| compound | symmetry | system | method | remark | result |
|---|---|---|---|---|---|
| Ru atom inserted into amorphous MgAl2O4 | - | charge state -1, averaged over the lowest-energy site in each cell | r2SCAN | this method missed its lab check; a learned potential made the glass | d_NN of Ru 2.12 Å |
| Si | Fd-3m | substitutional Ru on the Si site at a perfect 60° dislocation, Burgers vector 1/2⟨110⟩, line along ⟨110⟩, glide plane (111), core structure: glide set, with a 5/7 ring and its core atoms paired along the line, one defect per 15.4 Å of line | r2SCAN | - | shortest interatomic distance from Ru in the bulk crystal (charge state 0) 2.31 Å; Löwdin atomic charge on Ru in the bulk (q = 0) 0.07 e; ΔV_rel (bulk, q = 0) -2.9 Å^3 |